Formula; Symmetry; Case; Functional; Result
Ir4Rh6NiPt3; No. 1; -; PET-OMat-S (machine-learned potential); average volume per atom 14.3 Å^3/atom
Ba3AlN3(0001) slab; No. 176; slab thickness = 11.1 Å; HISS; theoretical smallest valence-to-conduction band gap at the same k-point 1.798 eV